Simulation summary

According to r²SCAN, Mn2FeNiB2 (space group Fmm2) has a K0 of 236 GPa. According to r2SCAN+rVV10, Zn2Ga2Te3 (space group I4_1/amd) has a K0 of 50 GPa. At the r²SCAN level, CuBe (space group P2_13) shows a K0 of 148 GPa. According to r²SCAN, NbMo2Al (space group Ama2) has a K0 of 212 GPa. According to r2SCAN+rVV10, ZrRhCuSn (space group F-43m) has a K0 of 167 GPa. At the r2SCAN+rVV10 level, NaCu3S2 (space group R-3m) shows a K0 of 27 GPa. At the PBEsol level, Ti6PtPb (space group Pm-3) shows a K0 of 142 GPa. According to r²SCAN, BiMg2GaO6 (space group R3) has a K0 of 164 GPa. According to r²SCAN, AlNbO3 (space group Pca2_1) has a K0 of 154 GPa. According to r2SCAN+U, WO2 (space group P2_12_12_1) has a K0 of 246 GPa. According to r²SCAN, Gd3ScO6 (space group Cmc2_1) has a K0 of 141 GPa. At the r2SCAN+rVV10 level, InAlSe3 (space group Cm) shows a K0 of 32 GPa. According to r²SCAN, Cu2AuVSe4 (space group P-42m) has a K0 of 38 GPa. According to r2SCAN+U, NaGaMo3O8 (space group P63mc) has a K0 of 156 GPa. At the r2SCAN+rVV10 level, AuAlTe2 (space group Ibam) shows a K0 of 24 GPa. At the r2SCAN+D4 level, Y5ZrN4F4 (space group R-3m) shows a K0 of 122 GPa.